Calculated properties

r²SCAN run on Mn24Fe5 (space group Fmm2) finished: elastic shear modulus = 44.5 GPa, Young's modulus (Y) = 111 GPa, Poisson coefficient = 0.24, ρ_calc = 6.69 g/cm3, K = 71.2 GPa, universal elastic anisotropy index = 1.0
r²SCAN run on Sc3CuGa2 (space group P-3m1) finished: elastic shear modulus = 43.7 GPa, Young's modulus (Y) = 113 GPa, Poisson coefficient = 0.29, ρ_calc = 5.15 g/cm3, K = 89.4 GPa, universal elastic anisotropy index = 1.9
r2SCAN+rVV10 run on CsCeCuS3 (space group Cmcm) finished: elastic shear modulus = 23.4 GPa, Young's modulus (Y) = 58.0 GPa, Poisson coefficient = 0.24, ρ_calc = 4.55 g/cm3, K = 34.6 GPa, universal elastic anisotropy index = 1.0
r2SCAN+U+rVV10 run on NiCo2O6 (space group C2/m) finished: elastic shear modulus = 47.6 GPa, Young's modulus (Y) = 120 GPa, Poisson coefficient = 0.26, ρ_calc = 5.11 g/cm3, K = 48.0 GPa, universal elastic anisotropy index = 13
r²SCAN run on Ca2Ru2Ga3 (space group C2/m) finished: elastic shear modulus = 35.6 GPa, Young's modulus (Y) = 92.7 GPa, Poisson coefficient = 0.30, ρ_calc = 5.93 g/cm3, K = 72.2 GPa, universal elastic anisotropy index = 2.6
r²SCAN run on LiLaGe2 (space group Pnma) finished: elastic shear modulus = 44.1 GPa, Young's modulus (Y) = 106 GPa, Poisson coefficient = 0.20, ρ_calc = 5.58 g/cm3, K = 55.3 GPa, universal elastic anisotropy index = 0.69
r2SCAN+rVV10 run on Tl4SiS4 (space group Cc) finished: elastic shear modulus = 8.1 GPa, Young's modulus (Y) = 21.7 GPa, Poisson coefficient = 0.34, ρ_calc = 6.67 g/cm3, K = 22.5 GPa, universal elastic anisotropy index = 0.92; vs measured: Tl4SiS4 (monoclinic): density 6.59 g/cm³ (calculated from lattice parameters, X-ray)
r²SCAN run on Ac2AsH2I (space group P-3m1) finished: elastic shear modulus = 35.5 GPa, Young's modulus (Y) = 85.8 GPa, Poisson coefficient = 0.21, ρ_calc = 7.35 g/cm3, K = 48.5 GPa, universal elastic anisotropy index = 0.17
r²SCAN run on Ta5NbPt2 (space group P-4m2) finished: elastic shear modulus = 106 GPa, Young's modulus (Y) = 276 GPa, Poisson coefficient = 0.30, ρ_calc = 16.7 g/cm3, K = 236 GPa, universal elastic anisotropy index = 0.68
r²SCAN run on BaRhPt2Ga4 (space group R-3m) finished: elastic shear modulus = 35.9 GPa, Young's modulus (Y) = 95.0 GPa, Poisson coefficient = 0.32, ρ_calc = 9.84 g/cm3, K = 85.4 GPa, universal elastic anisotropy index = 2.5
r²SCAN run on Sr2PdRhN2 (space group Pmmm) finished: elastic shear modulus = 46.7 GPa, Young's modulus (Y) = 121 GPa, Poisson coefficient = 0.30, ρ_calc = 6.15 g/cm3, K = 92.1 GPa, universal elastic anisotropy index = 2.1
r²SCAN run on Sm4Mg3Co2 (space group P2/m) finished: elastic shear modulus = 21.9 GPa, Young's modulus (Y) = 56.3 GPa, Poisson coefficient = 0.28, ρ_calc = 5.81 g/cm3, K = 43.3 GPa, universal elastic anisotropy index = 0.97
r2SCAN+rVV10 run on C2H10AlB5N2O10 (space group Pc) finished: elastic shear modulus = 22.1 GPa, Young's modulus (Y) = 56.0 GPa, Poisson coefficient = 0.27, ρ_calc = 1.85 g/cm3, K = 33.4 GPa, universal elastic anisotropy index = 3.0
r²SCAN run on La3RhGa3Si2 (space group P-62m) finished: elastic shear modulus = 40.9 GPa, Young's modulus (Y) = 104 GPa, Poisson coefficient = 0.28, ρ_calc = 6.60 g/cm3, K = 75.8 GPa, universal elastic anisotropy index = 1.1
r²SCAN run on NiPd2Cu6 (space group C2/m) finished: elastic shear modulus = 58.2 GPa, Young's modulus (Y) = 157 GPa, Poisson coefficient = 0.35, ρ_calc = 9.90 g/cm3, K = 171 GPa, universal elastic anisotropy index = 1.5
r²SCAN run on KCo2As2 (space group I4/mmm) finished: elastic shear modulus = 35.5 GPa, Young's modulus (Y) = 87.2 GPa, Poisson coefficient = 0.23, ρ_calc = 5.33 g/cm3, K = 50.4 GPa, universal elastic anisotropy index = 0.87